Computed values

BaCu2Ga [R-3m, No. 166] was studied in r²SCAN+D3(BJ), where its N(E) within ~0.2 eV of EF equals 0.470 states/eV per atom and its mean Fermi speed equals 6.121 10⁵ m/s.
Within r2SCAN, ordered TiGe0.5Si1.5 [C2, No. 5] is found to have a N(E) within ~0.2 eV of EF of 0.336 states/eV per atom.
A nanosheet of CuSnO2 [P4mm, No. 99] (2 layers) was studied in LDA (remark: doubtful), where its N(E) within ~0.2 eV of EF equals 0.362 states/eV per atom.
Within PBE, the HfTaC2 (11-20) surface [R-3m, No. 166] (4.8 Å film) is found to have a N(E) within ~0.2 eV of EF of 0.460 states/eV per atom.
Within PBE, the MoTiC2 (11-20) surface [P-6m2, No. 187] (7.1 Å film) is found to have a N(E) within ~0.2 eV of EF of 0.546 states/eV per atom.
ZrSnSe4 [P2/m, No. 10] was studied in LDA, where its N(E) within ~0.2 eV of EF equals 0.263 states/eV per atom.
Within PBEsol+D3(BJ), the theta-Al2Cu (100) surface [I4/mcm, No. 140] (9.0 Å film) (remark: doubtful) is found to have a N(E) within ~0.2 eV of EF of 0.376 states/eV per atom.
Within LDA, a nanosheet of SrHfTe6 [Amm2, No. 38] (2 layers) is found to have a N(E) within ~0.2 eV of EF of 0.387 states/eV per atom.
Within r2SCAN, a (110) film of Ac (about 10 Å thick) is found to have a N(E) within ~0.2 eV of EF of 1.602 states/eV per atom.
the ordered Hf0.5Zr0.5 (10-10) surface [R-3m, No. 166] (6.3 Å film) was studied in PBEsol, where its N(E) within ~0.2 eV of EF equals 1.257 states/eV per atom.
NaHg2 [P6/mmm, No. 191] was studied in LDA, where its N(E) within ~0.2 eV of EF equals 0.340 states/eV per atom and its mean Fermi speed equals 9.506 10⁵ m/s.
Within PBEsol, the hexagonal diamond elemental tin (0001) surface (18.9 Å film, hydrogen-capped) (remark: doubtful) is found to have a N(E) within ~0.2 eV of EF of 0.026 states/eV per atom.
The (001) surface of Hf2Au [I4/mmm] (5.8 Å film) was studied in PBEsol, where its N(E) within ~0.2 eV of EF equals 1.992 states/eV per atom.
A (001) slab of indium metal (In) (about 11 Å thick, with Cu for the outermost In) was studied in r2SCAN (remark: doubtful: the k-mesh, or the interpolation on it, may be too coarse), where its N(E) within ~0.2 eV of EF equals 0.360 states/eV per atom.
A (001) slab of CaBi2 (about 9 Å thick, with Sr for the outermost Ca) was studied in vdW-DF-cx (remark: doubtful), where its N(E) within ~0.2 eV of EF equals 0.447 states/eV per atom.
the Ni3Al4 (001) surface [C2/m, No. 12] (9.1 Å film) was studied in vdW-DF-cx, where its N(E) within ~0.2 eV of EF equals 0.531 states/eV per atom.
RuFe2Ni3 [P4/mmm, No. 123] was studied in PBEsol, where its N(E) within ~0.2 eV of EF equals 0.937 states/eV per atom, its spin polarization ratio near the Fermi energy equals -17.35 % and its largest single-site spin moment (m_max) equals 2.648 Bohr magnetons.
the Zr2Ni (101) surface [I4/mcm, No. 140] (6.0 Å film) was studied in PBEsol, where its N(E) within ~0.2 eV of EF equals 1.212 states/eV per atom.
Within r2SCAN, the rocksalt tantalum(IV) carbide (001) surface (4.5 Å film) is found to have a N(E) within ~0.2 eV of EF of 0.333 states/eV per atom.
A (111) slab of molybdenum (Mo) (about 8 Å thick) was studied in PBEsol, where its N(E) within ~0.2 eV of EF equals 0.738 states/eV per atom.
the Ge3Si2C (010) surface [Cm, No. 8] (5.4 Å film) was studied in PBE, where its N(E) within ~0.2 eV of EF equals 0.390 states/eV per atom.
AuAg3 [P6_3/mmc, No. 194] was studied in LDA, where its N(E) within ~0.2 eV of EF equals 0.308 states/eV per atom.
Within PBEsol, the (11-20) surface of CoCu [R-3m] (7.4 Å film) is found to have a N(E) within ~0.2 eV of EF of 1.064 states/eV per atom, a spin polarization ratio near the Fermi energy of -67.64 % and a largest single-site spin moment (m_max) of 1.774 Bohr magnetons.
the Mn2CdSi (110) surface [P4/mmm, No. 123] (5.8 Å film) was studied in RPBE, where its N(E) within ~0.2 eV of EF equals 0.832 states/eV per atom, its spin polarization ratio near the Fermi energy equals -30.29 % and its largest single-site spin moment (m_max) equals 3.072 Bohr magnetons.